La2Lu4IrTe2 [Amm2, orthorhombic] was studied in HSE06 (remark: doubtful: the cell and its end members may not have kept one structure), where its ΔE_mix vs. P-62m La6IrTe2 and P-62m Lu6IrTe2 equals 108.5 meV per atom.

LaLu5IrTe2 [Amm2] was studied in r²SCAN (remark: doubtful: the cell and its end members may not have kept one structure), where its ΔE_mix vs. P-62m La6IrTe2 and P-62m Lu6IrTe2 equals 63.04 meV per atom.